Relaxed structures from a DFT study of these cases:
- an O vacancy with added H near the interface of HfO2/SiO2 on Si(001) (model 2)
- an O vacancy near the interface of HfO2/SiO2 on Si(001) (model 2)

They can include metastable forms and reference structures, such as a clean host or a free molecule. Learned potentials proposed many of the starting structures, and made any amorphous part.

A periodic cell (H5Hf33O129Si122, charge +3), relaxed in r2SCAN:
289
Lattice="10.8885 0 0 0 10.8885 0 -0.2638 -0.329 39.0348" pbc="T T T"
O 7.951 8.042 0.243
O 2.749 8.137 0.272
O 2.668 2.634 0.391
Si 7.374 1.684 0.605
Si 1.671 6.947 0.559
Si 9.03 9.231 0.551
Si 1.574 1.476 0.734
Si 8.987 3.51 0.701
Si 6.829 6.93 0.666
Si 3.852 9.262 0.725
Si 3.753 3.772 0.796
Si 10.792 8.08 1.76
Si 5.482 2.575 1.879
Si 8.035 5.296 1.924
Si 10.771 2.607 1.975
Si 2.626 5.384 2.088
Si 5.366 8.101 2.093
Si 2.682 10.789 2.063
Si 8.103 10.831 2.058
Si 9.465 6.704 3.209
Si 4.098 1.272 3.327
Si 1.214 4.015 3.349
Si 6.699 3.988 3.339
Si 1.223 9.411 3.278
Si 9.517 1.229 3.405
Si 4.022 6.708 3.417
Si 6.709 9.5 3.396
Si 8.101 2.635 4.706
Si 2.669 2.652 4.676
Si 10.769 5.389 4.712
Si 2.609 8.092 4.706
Si 8.123 8.075 4.666
Si 5.372 5.33 4.761
Si 5.367 10.828 4.793
Si 10.845 10.757 4.759
Si 1.322 1.277 6.056
Si 6.748 1.302 6.099
Si 3.991 4.001 6.102
Si 9.435 4.013 6.073
Si 1.265 6.73 6.066
Si 6.748 6.729 6.053
Si 3.974 9.449 6.082
Si 9.451 9.424 6.089
Si 10.83 2.647 7.426
Si 5.364 8.084 7.436
Si 5.381 2.654 7.472
Si 2.63 5.387 7.459
Si 8.087 5.379 7.454
Si 10.816 8.078 7.469
Si 2.647 10.821 7.471
Si 8.1 10.815 7.463
Si 4.015 1.294 8.811
Si 9.465 1.304 8.811
Si 1.276 4.019 8.805
Si 6.74 4.029 8.824
Si 9.445 6.729 8.817
Si 3.991 6.754 8.827
Si 1.285 9.451 8.818
Si 6.72 9.451 8.797
Si 5.369 -0.072 10.172
Si 2.659 2.673 10.169
Si 8.134 2.696 10.209
Si 5.353 5.375 10.183
Si 10.797 5.369 10.189
Si 2.645 8.131 10.236
Si 8.088 8.102 10.18
Si 10.803 10.801 10.181
Si 1.293 1.292 11.477
Si 6.734 1.31 11.485
Si 1.236 6.744 11.543
Si 6.721 6.736 11.514
Si 4.01 4.019 11.561
Si 9.488 4.052 11.634
Si 4.018 9.521 11.598
Si 9.433 9.462 11.562
Si 8.071 -0.01 12.885
Si 2.647 0.066 12.943
Si 0.021 2.614 12.926
Si 5.406 2.633 12.9
Si 2.605 5.391 12.894
Si 5.407 8.106 12.903
Si 8.049 5.437 12.966
Si 10.763 8.082 12.959
Si 9.454 1.32 14.249
Si 3.987 6.765 14.207
Si 1.281 9.52 14.193
Si 1.404 3.939 14.325
Si 6.723 3.995 14.29
Si 6.71 9.537 14.251
Si 4.019 1.426 14.383
Si 9.323 6.817 14.409
Si 10.507 5.028 15.386
Si 5.008 5.081 15.448
Si 2.836 8.363 15.505
Si 10.654 10.678 15.547
Si 5.065 10.584 15.582
Si 8.297 2.833 15.658
Si 3.416 3.341 15.763
Si 8.269 8.608 15.76
O 9.417 3.976 16.011
O 3.955 9.441 16.022
O 9.537 9.588 16.068
O 0.527 5.539 16.597
H 0.398 0.416 16.738
H 5.625 0.227 16.84
H 5.407 5.497 16.825
O 2.087 7.736 16.803
O 7.752 2.168 17.042
O 7.485 8.587 17.203
O 3.693 3.202 17.433
Si 1.149 6.648 17.534
O -0.121 7.403 18.167
O 2.123 5.705 18.44
O 7.341 0.072 18.595
Si 7.414 1.717 18.573
Si 7.504 9.332 18.667
O 5.937 2.489 18.878
Si 4.392 2.998 18.874
O 4.085 7.293 19.132
O 4.02 10.132 19.197
O 8.869 8.819 19.403
O 6.23 8.711 19.478
O 3.458 1.915 19.626
O 8.569 2.181 19.588
Si 3.134 6.072 19.617
Si 10.243 7.943 19.601
O 4.243 4.68 19.796
Si 4.639 8.702 19.767
Si 3.562 0.412 20.245
O 0.6 8.67 20.265
O 9.86 6.589 20.483
O 10.471 3.817 20.569
O 6.804 5.508 20.716
Si 9.616 2.443 20.844
O 2.154 -0.08 20.904
O 2.195 6.429 20.887
O 10.646 1.149 21.013
Si 5.375 4.999 21.242
O 4.065 8.651 21.285
O 4.634 0.552 21.43
O 7.015 10.265 21.643
Hf 8.228 6.545 21.676
Hf 1.968 8.486 21.71
O 5.328 3.516 21.817
Si 0.95 0.525 21.917
Hf 0.275 5.219 21.857
O 8.714 2.49 22.194
O 9.142 8.482 22.208
O 4.793 6.052 22.307
Si 5.717 -0.021 22.432
O 6.839 7.817 22.606
Si 7.753 9.2 22.631
O 0.647 9.965 22.652
O 9.226 5.397 22.835
O 1.61 1.534 22.943
O 0.595 7.271 22.931
O 0 3.66 23.044
O 2.037 4.959 23.113
O 6.214 1.244 23.332
O 2.919 8.146 23.509
Hf 4.914 7.665 23.608
O 5.373 9.804 23.619
Hf 5.477 3.074 23.728
Hf 9.131 3.332 23.948
Hf 10.393 8.796 24.043
O 8.157 9.962 23.999
Hf 1.616 3.15 24.139
O 7.169 3.971 24.229
O 3.639 2.685 24.316
Hf 1.975 6.502 24.451
O 8.969 7.679 24.987
O 3.858 6.449 25.103
Hf 6.781 0.273 25.195
O -0.11 2.386 25.227
O 8.289 1.808 25.252
O 0.649 5.163 25.325
O 6.16 7.433 25.27
O 0.097 10.206 25.414
O 0.678 7.771 25.588
O 5.8 1.932 25.8
O 5.205 4.27 25.899
O 9.081 4.452 25.897
Hf 9.993 6.292 26.124
O 2.075 3.323 26.159
Hf 9.84 0.79 26.285
Hf 7.173 3.561 26.373
O 5.752 9.993 26.428
Hf 3.904 2.634 26.451
Hf 7.49 8.461 26.469
O 8.265 10.391 26.494
Hf 5.161 6.197 26.742
Hf 0.246 3.657 27.048
O 3.367 0.831 27.206
Hf 1.238 9.404 27.172
O 3.115 8.662 27.262
O 6.869 5.184 27.512
O 8.947 7.461 27.49
O 9.719 2.293 27.687
O 6.216 7.704 27.846
O 0.06 0.01 27.881
O -0.142 5.499 27.862
Hf 4.527 10 28.133
O 7.134 2.686 28.22
O 3.816 6.048 28.222
O 3.864 3.318 28.355
O 1.132 2.613 28.511
O 0.748 7.992 28.474
O 6.472 10.004 29.087
Hf 2.85 1.662 29.177
Hf 2.729 7.557 29.232
O 2.345 10.142 29.16
Hf 9.919 7.064 29.301
O 4.634 0.734 29.404
Hf 10.484 1.319 29.451
Hf 7.162 4.408 29.499
O 8.6 0.681 29.613
Hf 6.598 1.187 29.575
O 8.875 5.363 29.719
O 4.423 8.504 29.661
Hf 6.378 8.017 29.915
Hf 4.108 4.608 30.01
O 5.917 5.912 29.977
O 8.514 8.321 30.087
O 5.671 3.093 30.267
O 1.432 1.175 30.522
O 2.695 5.904 30.5
O 2.904 3.112 30.823
O 10.483 10.37 30.782
O 10.472 2.792 31.024
O -0.171 6.381 31
O 1.847 8.147 31.029
Hf 1.612 10.113 31.18
Hf 8.507 10.233 31.233
O 7.848 3.737 31.352
O 7.026 1.03 31.512
Hf 9.69 4.656 31.558
O 6.756 9.136 31.674
Hf 1.359 2.652 32.026
O 3.356 10.355 32.048
O 4.936 4.643 32.14
Hf 1.552 6.469 32.23
Hf 6.159 2.793 32.328
O 0.799 4.525 32.481
O 5.413 7.329 32.556
O 1.098 0.675 32.929
O 4.722 1.536 32.91
Si 4.745 5.933 33.137
Si 6.174 8.662 33.122
O 8.85 10.295 33.205
Si 4.182 0.072 33.287
O 9.003 5.333 33.269
O 3.184 6.199 33.344
O 0.588 7.593 33.555
O 5.264 9.836 33.755
O 6.589 3.282 34.191
O 7.395 8.386 34.166
Si 1.664 0.871 34.432
O 1.601 2.573 34.388
O 5.602 5.715 34.484
O 3.145 0.284 34.562
Si 8.543 9.497 34.576
Si 9.259 5.12 34.835
O 10.21 3.791 35.009
Si 0.043 7.631 35.056
Si 6.423 4.516 35.193
O 9.909 8.881 35.219
Si 0.826 3.549 35.514
O 10.066 6.338 35.497
O 0.756 0.375 35.669
O 7.897 4.968 35.685
O 1.664 4.884 35.759
O 7.91 10.387 35.81
O 1.343 7.545 36.074
O 5.532 4.26 36.532
Si 1.952 6.177 36.701
O 0.762 2.668 36.877
O 3.569 6.206 36.917
Si 0.238 1.139 37.001
O 9.523 1.111 37.112
Si 8.352 0.002 37.265
Si 4.71 5.218 37.522
O 7.127 0.701 38.115
O 1.187 5.92 38.144
O 8.99 9.682 38.181
O 0.844 0.486 38.357
H 9.117 3.589 38.363
O 5.762 6.111 38.387
O 3.955 4.174 38.49
H 4.218 9.533 38.559

A periodic cell (H5Hf33O129Si122, charge +3), relaxed in r2SCAN:
289
Lattice="10.8885 0 0 0 10.8885 0 -0.2638 -0.329 39.0348" pbc="T T T"
O 7.95 8.032 0.218
O 2.745 8.12 0.258
O 2.66 2.624 0.37
Si 7.362 1.673 0.628
Si 1.661 6.937 0.578
Si 9.026 9.219 0.561
Si 1.571 1.47 0.746
Si 8.977 3.491 0.72
Si 6.834 6.923 0.677
Si 3.845 9.244 0.737
Si 3.75 3.757 0.797
Si 10.785 8.068 1.748
Si 5.47 2.568 1.868
Si 8.029 5.286 1.924
Si 10.769 2.588 1.973
Si 2.625 5.366 2.075
Si 5.365 8.085 2.087
Si 2.675 10.777 2.057
Si 8.099 10.813 2.052
Si 9.463 6.691 3.212
Si 4.096 1.259 3.329
Si 1.211 3.999 3.35
Si 6.692 3.971 3.337
Si 1.218 9.392 3.277
Si 9.515 1.208 3.406
Si 4.022 6.688 3.414
Si 6.703 9.484 3.401
Si 2.664 2.636 4.658
Si 8.096 2.615 4.688
Si 5.367 5.314 4.749
Si 10.767 5.37 4.699
Si 2.606 8.07 4.686
Si 8.117 8.061 4.651
Si 10.842 10.737 4.75
Si 5.36 10.808 4.782
Si 1.323 1.257 6.047
Si 6.749 6.709 6.044
Si 6.748 1.28 6.091
Si 3.99 3.979 6.093
Si 9.428 3.993 6.063
Si 1.264 6.708 6.057
Si 3.969 9.425 6.074
Si 9.449 9.4 6.083
Si 5.376 2.627 7.445
Si 10.826 2.624 7.401
Si 2.627 5.364 7.439
Si 8.084 5.358 7.434
Si 5.36 8.061 7.411
Si 10.814 8.051 7.445
Si 8.1 10.794 7.447
Si 2.644 10.798 7.451
Si 4.009 1.272 8.796
Si 9.471 1.282 8.8
Si 1.268 3.995 8.788
Si 6.734 4.002 8.803
Si 3.991 6.729 8.81
Si 9.443 6.707 8.803
Si 1.279 9.426 8.8
Si 6.716 9.427 8.779
Si 2.648 2.646 10.144
Si 5.344 5.337 10.146
Si 8.087 8.082 10.147
Si 5.362 10.794 10.142
Si 8.133 2.674 10.177
Si 10.792 5.343 10.164
Si 2.642 8.108 10.205
Si 10.809 10.771 10.162
Si 1.296 1.264 11.473
Si 6.737 1.281 11.456
Si 3.995 3.993 11.536
Si 1.236 6.717 11.52
Si 6.731 6.69 11.471
Si 9.434 9.433 11.544
Si 9.495 4.017 11.616
Si 4.024 9.489 11.572
Si 8.078 -0.027 12.847
Si 5.397 8.044 12.83
Si 2.665 0.022 12.941
Si 0.01 2.575 12.911
Si 5.412 2.614 12.853
Si 2.601 5.363 12.866
Si 8.059 5.408 12.924
Si 10.766 8.054 12.928
Si 6.701 3.992 14.249
Si 3.98 6.75 14.174
Si 1.261 9.5 14.19
Si 6.725 9.471 14.179
Si 9.431 1.294 14.252
Si 1.365 3.938 14.308
Si 3.998 1.481 14.367
Si 9.325 6.786 14.381
Si 4.993 10.509 15.303
Si 10.475 5.006 15.382
Si 5.005 5.084 15.424
Si 2.82 8.327 15.462
Si 10.624 10.648 15.538
Si 8.256 2.839 15.601
Si 3.388 3.376 15.727
Si 8.268 8.551 15.714
O 9.383 3.95 16.023
O 3.943 9.446 15.986
O 9.498 9.565 16.08
O 0.462 5.495 16.638
H 0.36 0.372 16.745
H 5.409 5.478 16.81
O 2.112 7.674 16.782
O 7.644 2.228 17.047
O 7.478 8.499 17.173
O 3.762 3.192 17.433
Si 1.136 6.621 17.503
O -0.093 7.427 18.162
O 2.094 5.677 18.445
O 7.351 0.022 18.51
Si 7.564 1.621 18.514
Si 7.5 9.254 18.608
Si 4.263 3.087 18.923
O 4.07 7.289 19.1
O 5.945 2.541 19.156
O 3.995 10.149 19.164
O 6.204 8.72 19.437
O 8.85 8.787 19.395
O 8.616 2.117 19.589
Si 3.099 6.098 19.598
Si 10.254 7.947 19.586
O 3.415 1.935 19.656
Si 4.614 8.709 19.723
O 4.201 4.675 19.804
H 6.081 2.673 20.14
Si 3.542 0.407 20.234
O 0.584 8.695 20.278
O 9.88 6.594 20.477
O 10.478 3.825 20.55
O 6.792 5.573 20.668
O 2.155 -0.078 20.925
Si 9.649 2.456 20.875
O 2.191 6.447 20.885
O 10.663 1.162 21.064
Si 5.414 5.009 21.248
O 4.045 8.653 21.24
O 4.656 0.559 21.38
O 7 10.235 21.625
O 5.477 3.463 21.68
Hf 8.246 6.569 21.664
Hf 1.959 8.494 21.714
Hf 0.278 5.237 21.857
Si 0.969 0.532 21.959
O 8.686 2.531 22.174
O 9.135 8.485 22.214
Si 5.699 -0.057 22.412
O 4.816 5.954 22.385
O 6.833 7.802 22.614
Si 7.743 9.192 22.635
O 0.659 9.973 22.679
O 9.23 5.41 22.82
O 0.594 7.282 22.929
O 1.647 1.54 22.971
O -0.004 3.649 23.019
O 2.019 4.983 23.097
O 6.205 1.218 23.292
O 2.937 8.13 23.492
Hf 4.926 7.648 23.648
O 5.33 9.778 23.589
Hf 5.502 3.057 23.685
Hf 9.135 3.361 23.956
O 8.126 9.978 23.991
Hf 1.613 3.181 24.141
Hf 10.399 8.805 24.07
O 7.152 3.995 24.197
O 3.654 2.812 24.271
Hf 1.976 6.516 24.459
O 8.963 7.707 24.996
O 3.857 6.463 25.126
Hf 6.795 0.3 25.191
O 8.286 1.837 25.241
O -0.12 2.409 25.22
O 0.653 5.165 25.319
O 6.16 7.465 25.294
O 0.094 10.219 25.433
O 0.677 7.773 25.573
O 5.783 1.98 25.701
O 9.069 4.491 25.858
O 5.214 4.309 25.952
Hf 9.996 6.319 26.135
O 2.074 3.311 26.152
Hf 9.845 0.819 26.297
Hf 3.916 2.676 26.449
Hf 7.168 3.605 26.367
O 5.76 10.035 26.42
Hf 7.487 8.495 26.505
O 8.27 10.424 26.491
Hf 5.166 6.227 26.78
Hf 0.252 3.676 27.059
O 3.397 0.864 27.195
Hf 1.259 9.452 27.219
O 3.127 8.676 27.26
O 6.909 5.23 27.507
O 8.957 7.496 27.494
O 9.712 2.337 27.685
O 0.064 0.063 27.886
O -0.145 5.514 27.857
O 6.21 7.74 27.871
Hf 4.533 10.017 28.141
O 7.099 2.701 28.182
O 3.809 6.064 28.231
O 3.861 3.338 28.351
O 1.132 2.646 28.52
O 0.744 8.015 28.473
O 6.469 10.026 29.082
O 2.334 10.171 29.129
Hf 2.854 1.682 29.177
Hf 2.723 7.573 29.244
Hf 9.907 7.101 29.325
O 4.628 0.747 29.417
Hf 10.48 1.354 29.471
Hf 7.167 4.428 29.496
O 8.597 0.715 29.597
Hf 6.596 1.208 29.573
O 8.876 5.395 29.721
O 4.413 8.528 29.671
Hf 4.106 4.622 30.024
O 5.919 5.925 29.964
Hf 6.361 8.037 29.966
O 8.499 8.341 30.106
O 5.678 3.11 30.256
O 1.439 1.193 30.523
O 2.696 5.926 30.502
O 2.911 3.124 30.825
O 10.476 10.41 30.772
O 10.473 2.805 31.044
O -0.163 6.408 31
O 1.841 8.179 31.024
Hf 1.601 10.145 31.208
O 7.856 3.754 31.333
Hf 8.501 10.283 31.258
O 7.047 1.058 31.506
Hf 9.698 4.682 31.564
O 6.746 9.207 31.672
Hf 1.365 2.67 32.044
O 3.361 10.38 32.034
O 4.938 4.663 32.123
Hf 1.559 6.5 32.247
Hf 6.165 2.816 32.332
O 0.816 4.552 32.469
O 5.47 7.345 32.48
O 1.099 0.677 32.926
O 4.748 1.537 32.899
Si 4.777 5.968 33.108
Si 6.186 8.685 33.118
O 8.849 10.325 33.214
Si 4.184 0.084 33.285
O 9.001 5.355 33.258
O 3.223 6.267 33.309
O 0.601 7.624 33.556
O 5.243 9.825 33.754
O 7.411 8.404 34.144
O 6.585 3.325 34.174
Si 1.659 0.885 34.439
O 1.589 2.588 34.367
O 5.642 5.767 34.444
O 3.147 0.31 34.548
Si 8.548 9.521 34.594
Si 9.26 5.14 34.831
O 10.211 3.811 34.979
Si 0.056 7.654 35.067
Si 6.42 4.555 35.192
O 9.923 8.906 35.207
Si 0.819 3.566 35.516
O 10.063 6.364 35.476
O 0.759 0.384 35.667
O 1.654 4.904 35.745
O 7.899 4.989 35.675
O 7.899 10.387 35.819
O 1.351 7.552 36.073
O 5.506 4.292 36.495
Si 1.948 6.182 36.725
O 0.75 2.672 36.859
O 3.564 6.206 36.917
Si 0.229 1.14 37.012
O 9.516 1.105 37.085
Si 8.345 -0.001 37.289
Si 4.7 5.217 37.541
O 7.122 0.705 38.118
O 1.17 5.919 38.144
O 8.992 9.676 38.18
O 0.839 0.487 38.353
H 9.099 3.559 38.375
O 5.767 6.094 38.389
O 3.949 4.148 38.471
H 4.212 9.517 38.57

A periodic cell (H5Hf33O129Si122, charge +1), relaxed in r2SCAN:
289
Lattice="10.8885 0 0 0 10.8885 0 -0.2638 -0.329 39.0348" pbc="T T T"
O 7.964 7.969 0.193
O 2.677 2.559 0.35
O 2.753 8.048 0.256
Si 9.032 9.164 0.55
Si 7.361 1.616 0.641
Si 1.659 6.877 0.593
Si 1.586 1.409 0.733
Si 8.984 3.423 0.719
Si 6.851 6.865 0.674
Si 3.859 9.17 0.732
Si 3.757 3.699 0.789
Si 10.787 8.009 1.729
Si 5.473 2.51 1.852
Si 8.039 5.221 1.905
Si 10.782 2.514 1.955
Si 2.685 10.709 2.031
Si 8.104 10.743 2.038
Si 2.63 5.295 2.063
Si 5.38 8.014 2.077
Si 9.476 6.619 3.194
Si 4.106 1.185 3.306
Si 1.221 3.921 3.337
Si 6.708 3.899 3.32
Si 1.234 9.319 3.256
Si 9.532 1.128 3.386
Si 4.036 6.609 3.399
Si 6.714 9.413 3.393
Si 2.676 2.552 4.628
Si 8.128 7.981 4.623
Si 8.11 2.532 4.657
Si 5.378 5.229 4.727
Si 10.776 5.292 4.673
Si 2.617 7.988 4.657
Si -0.032 10.655 4.723
Si 5.364 10.731 4.755
Si 1.343 1.168 6.016
Si 9.445 3.904 6.034
Si 1.28 6.623 6.029
Si 6.765 6.621 6.015
Si 3.98 9.338 6.046
Si 6.759 1.195 6.059
Si 4.002 3.884 6.065
Si 9.464 9.313 6.053
Si -0.043 2.531 7.358
Si 5.393 2.537 7.416
Si 2.64 5.268 7.397
Si 8.096 5.263 7.398
Si 5.373 7.965 7.372
Si 10.825 7.961 7.412
Si 2.655 10.703 7.418
Si 8.104 10.698 7.399
Si 9.485 1.178 8.738
Si 1.29 3.896 8.748
Si 6.736 9.318 8.739
Si 4.034 1.164 8.758
Si 6.749 3.91 8.773
Si 4.013 6.618 8.765
Si 9.46 6.604 8.766
Si 1.293 9.328 8.768
Si 2.678 2.547 10.088
Si 8.159 2.567 10.112
Si 10.803 5.235 10.12
Si 5.372 5.253 10.126
Si 2.658 7.981 10.146
Si 8.098 7.966 10.115
Si 5.382 10.67 10.098
Si 10.796 10.669 10.105
Si 1.296 1.165 11.379
Si 6.787 1.153 11.38
Si 4.033 3.88 11.493
Si 1.254 6.6 11.472
Si 6.75 6.597 11.48
Si 4.041 9.337 11.511
Si 9.442 9.313 11.503
Si 9.487 3.917 11.563
Si 0.02 2.482 12.815
Si 5.473 2.479 12.76
Si 2.628 5.253 12.817
Si 8.076 10.724 12.814
Si 2.63 10.753 12.772
Si 8.072 5.284 12.927
Si 10.778 7.93 12.878
Si 5.422 7.952 12.857
Si 4.048 1.195 14.114
Si 9.492 1.161 14.147
Si 1.295 9.365 14.108
Si 1.363 3.822 14.226
Si 6.738 3.812 14.238
Si 4.003 6.601 14.172
Si 6.728 9.388 14.224
Si 9.376 6.666 14.37
Si 3.37 3.053 15.386
Si 4.955 4.833 15.367
Si 10.561 4.914 15.409
Si 2.824 8.201 15.421
Si 8.374 2.674 15.541
Si 5.02 10.434 15.474
Si 10.667 10.52 15.457
Si 8.303 8.437 15.692
O 9.45 3.837 15.94
O 3.919 9.303 15.982
O 9.545 9.449 16.03
H 0.418 0.266 16.646
O 0.464 5.351 16.744
O 2.004 7.554 16.67
H 5.496 0.168 16.754
H 5.24 5.112 16.81
O 7.948 1.972 16.964
O 3.712 2.544 17.02
O 7.534 8.346 17.162
Si 1.141 6.53 17.558
Si 4.471 2.092 18.299
O -0.06 7.352 18.258
O 7.561 -0.145 18.483
Si 7.612 1.473 18.454
O 6.002 2.002 18.638
O 2.134 5.726 18.566
Si 7.518 9.119 18.593
O 3.695 7.72 19.029
O 4.14 10.353 19.276
O 6.167 8.679 19.404
O 3.464 1.887 19.511
O 8.79 8.6 19.458
O 8.57 2.098 19.585
Si 3.05 6.382 19.711
Si 10.272 7.931 19.655
Si 4.598 8.841 19.764
O 4.266 5.435 20.166
O 0.503 8.841 20.316
Si 3.542 0.498 20.374
O 10.404 3.902 20.582
O 9.918 6.641 20.638
Si 9.576 2.515 20.855
O 6.819 5.795 20.919
O 2.117 0.003 20.952
O 2.024 6.679 20.952
O 10.633 1.25 21.064
O 4.074 8.769 21.305
Si 5.342 5.316 21.384
O 4.526 0.76 21.599
O 6.941 10.475 21.686
O 5.322 3.766 21.826
Hf 8.261 6.744 21.839
Hf 1.908 8.626 21.755
Hf 0.249 5.31 21.876
Si 0.928 0.65 21.977
O 8.68 2.601 22.208
O 9.125 8.691 22.245
Si 5.693 0.223 22.534
O 4.934 6.147 22.729
O 6.832 8.053 22.72
Si 7.741 9.431 22.664
O 0.617 10.113 22.727
O 9.256 5.511 22.949
O 1.643 1.662 22.959
O 0.005 3.723 23.047
O 0.555 7.447 23.023
O 2.025 5.101 23.155
O 6.188 1.498 23.411
O 2.912 8.295 23.545
Hf 5.433 3.37 23.721
O 5.397 10.053 23.744
Hf 4.921 7.863 23.76
Hf 9.131 3.442 23.967
O 8.202 10.209 24.005
Hf 10.361 8.956 24.104
Hf 1.622 3.285 24.165
O 7.189 4.09 24.28
O 3.645 2.786 24.35
Hf 1.952 6.66 24.495
O 8.934 7.842 25.048
Hf 6.754 0.418 25.245
O 3.799 6.662 25.247
O 8.287 1.939 25.299
O -0.104 2.505 25.258
O 0.623 5.298 25.345
O 6.164 7.561 25.38
O 0.113 10.344 25.467
O 0.656 7.904 25.665
O 5.19 4.401 25.881
O 5.809 2.033 25.967
O 9.083 4.56 25.95
O 2.075 3.47 26.183
Hf 9.965 6.416 26.153
Hf 9.835 0.915 26.32
Hf 7.166 3.666 26.404
Hf 3.896 2.725 26.472
O 5.751 10.097 26.491
O 8.252 10.518 26.533
Hf 7.464 8.598 26.588
Hf 5.143 6.301 26.805
Hf 0.245 3.783 27.074
O 3.319 0.928 27.217
Hf 1.239 9.517 27.219
O 3.109 8.753 27.325
O 6.845 5.277 27.555
O 8.934 7.568 27.55
O 9.732 2.407 27.722
O 0.057 0.121 27.921
O -0.14 5.63 27.887
O 6.182 7.802 27.936
Hf 4.528 10.081 28.19
O 7.185 2.798 28.271
O 3.803 6.128 28.28
O 3.868 3.404 28.378
O 1.134 2.735 28.543
O 0.743 8.113 28.538
O 6.473 10.083 29.135
Hf 2.834 1.742 29.19
O 2.357 10.272 29.196
Hf 9.918 7.161 29.349
Hf 2.716 7.633 29.277
O 4.644 0.845 29.399
Hf 10.479 1.424 29.482
Hf 7.169 4.497 29.538
O 8.607 0.756 29.62
Hf 6.614 1.28 29.586
O 4.4 8.594 29.725
O 8.886 5.449 29.753
Hf 4.104 4.68 30.043
O 5.906 5.99 30.021
Hf 6.343 8.085 30.012
O 8.492 8.389 30.152
O 5.677 3.174 30.288
O 1.419 1.269 30.545
O 2.686 5.977 30.535
O 10.482 10.45 30.798
O 2.909 3.182 30.858
O -0.166 6.471 31.041
O 10.463 2.873 31.073
O 1.85 8.236 31.075
Hf 1.612 10.207 31.21
Hf 8.507 10.314 31.258
O 7.852 3.827 31.382
O 7.05 1.12 31.521
Hf 9.694 4.745 31.6
O 6.731 9.268 31.711
Hf 1.358 2.727 32.063
O 3.372 10.446 32.056
O 4.93 4.707 32.162
Hf 6.165 2.862 32.347
Hf 1.562 6.549 32.276
O 0.812 4.606 32.507
O 5.462 7.391 32.513
O 1.099 0.721 32.931
O 4.765 1.581 32.958
Si 4.774 6.011 33.142
Si 6.18 8.73 33.148
O 8.863 10.341 33.225
Si 4.187 0.129 33.319
O 9.006 5.411 33.306
O 3.221 6.315 33.353
O 0.599 7.638 33.608
O 5.233 9.86 33.799
O 6.621 3.37 34.183
O 7.41 8.428 34.163
Si 1.648 0.915 34.444
O 1.573 2.615 34.388
O 5.645 5.807 34.475
O 3.136 0.345 34.574
Si 8.556 9.538 34.6
Si 9.253 5.173 34.875
O 10.189 3.831 35.018
Si 0.056 7.668 35.115
Si 6.423 4.585 35.206
O 9.919 8.92 35.239
Si 0.801 3.577 35.541
O 10.065 6.381 35.54
O 0.733 0.398 35.653
O 7.89 5.03 35.719
O 1.645 4.911 35.754
O 7.899 10.402 35.82
O 1.353 7.561 36.121
O 5.489 4.272 36.482
Si 1.943 6.175 36.749
O 0.736 2.669 36.876
O 3.559 6.186 36.937
Si 0.224 1.131 37.017
O 9.513 1.088 37.118
Si 8.346 -0.027 37.302
Si 4.691 5.184 37.546
O 7.112 0.661 38.124
O 1.157 5.871 38.152
O 8.991 9.634 38.169
O 0.856 0.445 38.328
H 9.096 3.487 38.37
O 5.77 6.046 38.388
O 3.943 4.101 38.461
H 4.227 9.431 38.559
